Calculated properties

Within r2SCAN+rVV10, tin selenide (SnSe) (P21/m) is found to have an ω_max of 186 cm^-1, a highest zone-centre LO frequency of 184 cm^-1, a centroid of the phonon DOS of 101 cm^-1, a Debye temperature from the mean lattice vibrational frequency of 194 K, a widest gap in the phonon density of states of 0 cm^-1 and a ZPE of 18.8 meV/atom. Experimentally, SnSe (orthorhombic, Pnma) has a Debye temperature of 210 K (80 K).